Al(C$_{2}$H$_{5}$)$_{3}$ adsorbate on the CoAl(110) slab with mixed Al–Co termination and a pre-existing Cl adlayer of 4.4 atoms/nm², supercell area of 0.91 nm² by r²SCAN+rVV10//rev-vdW-DF2 (remark: the same calculation in rev-vdW-DF2 missed its lab check on clean surfaces; the layer rearranges into a higher form than its reference, and a lower one may exist; an adsorbed state may be short-lived; it may split as it lands; the slab's lower magnetic state isn't used) → adsorption energy, with more negative values meaning stronger binding -0.97 eV, change in E$_{ads}$ with respect to the pristine surface (positive = less strongly bound) 0.92 eV
Sn(NMe2)4 adsorbed on bare β-Si3N4(0001), molecular adsorption, coverage 0.67 nm⁻² by RPBE-D3//r²SCAN+rVV10 (remark: not checked against measurements; the surface is metastable, as it has a lower form) → E$_{ad}$ (negative values indicate attraction to the surface) -4.94 eV
BCl3 adsorbed on fluorinated α-Al2O3(1-102), with 8.2 terminal F and 8.2 bridging F per nm², coverage 0.82 per nm², intact by RPBE-D3//r²SCAN+rVV10 (remark: not checked against measurements; the surface is metastable, as it has a lower form; a bond of the surface opens) → E$_{ad}$ (negative values indicate attraction to the surface) -0.43 eV
H$_{2}$O adsorbed on C$_{2}$H$_{5}$-precovered Ru(10$\bar{1}$5) with 5.9 C$_{2}$H$_{5}$ per nm², supercell area of 1.35 nm² by RPBE//rev-vdW-DF2 (remark: the same calculation in rev-vdW-DF2 missed its lab check on clean surfaces; the layer has a lower arrangement that the search missed; the search may have missed a lower arrangement of the layer) → adsorption energy, with more negative values meaning stronger binding 0.18 eV
C$_{2}$H$_{4}$ adsorbate on a substrate-free WS$_{2}$ monolayer, molecular adsorption, coverage 0.72 nm⁻² by rev-vdW-DF2//r²SCAN+rVV10 (remark: not checked against measurements) → E$_{ad}$ (negative values indicate attraction to the surface) -0.19 eV
SiH$_{2}$I$_{2}$ adsorbed on Cl-precovered (9.2 nm⁻²) Si-terminated TaSi$_{2}$(10$\bar{1}$2), supercell area of 1.53 nm² by RPBE//rev-vdW-DF2 (remark: the same calculation in rev-vdW-DF2 missed its lab check on clean surfaces; the surface itself rearranges; the layer rearranges into a lower form than its reference; it may split as it lands; may include a further rebuilding of the surface; the layer is metastable) → adsorption energy, with more negative values meaning stronger binding 0.18 eV
atomic Cl on Si-terminated PtSi(011) (b < a < c setting) with 5.1 F per nm² preadsorbed, supercell area of 1.58 nm² by r²SCAN+rVV10//rev-vdW-DF2 (remark: the same calculation in rev-vdW-DF2 missed its lab check on clean surfaces; the surface itself rearranges; the layer rearranges into a higher form than its reference, and a lower one may exist) → adsorption energy, with more negative values meaning stronger binding -2.92 eV, change in E$_{ads}$ with respect to the pristine surface (positive = less strongly bound) 1.09 eV
N2H4 adsorbed on Ir(111) precovered with 2.9 PF3 per nm², 1.03 nm² cell by optB88-vdW//rev-vdW-DF2 (remark: the same calculation in rev-vdW-DF2 missed its lab check on clean surfaces) → adsorption energy, with more negative values meaning stronger binding -1.78 eV, change in E$_{ads}$ with respect to the pristine surface (positive = less strongly bound) -0.13 eV
SiH(CH$_{3}$)$_{3}$/Pt(111) by RPBE//rev-vdW-DF2 (remark: the same calculation in rev-vdW-DF2 missed its lab check) → adsorption energy, with more negative values meaning stronger binding 0.32 eV, formation energy w.r.t. CH$_{4}$(g) + SiH$_{4}$(g) + H$_{2}$(g) 1.31 eV
Ni(CO)$_{4}$ adsorbed on I-precovered (5.2 nm⁻²) Si-terminated NiSi$_{2}$(111), supercell area of 1.15 nm² by r²SCAN+rVV10//rev-vdW-DF2 (remark: the same calculation in rev-vdW-DF2 missed its lab check on clean surfaces) → adsorption energy, with more negative values meaning stronger binding -0.43 eV, change in E$_{ads}$ with respect to the pristine surface (positive = less strongly bound) 0.00 eV
H$_{2}$ adsorbed on Cl-precovered (8.9 nm⁻²) Si-terminated Mo$_{3}$Si(110), supercell area of 1.35 nm² by r²SCAN+rVV10//rev-vdW-DF2 (remark: the same calculation in rev-vdW-DF2 missed its lab check on clean surfaces) → adsorption energy, with more negative values meaning stronger binding -0.04 eV
AlH3(N(CH3)3) adsorbed on Al/Ni-terminated NiAl(110) precovered with 3.7 (Cp) per nm², supercell area of 1.64 nm² by rev-vdW-DF2 (remark: this method missed its lab check on clean surfaces; the layer rearranges into a higher form than its reference, and a lower one may exist) → adsorption energy, with more negative values meaning stronger binding -1.08 eV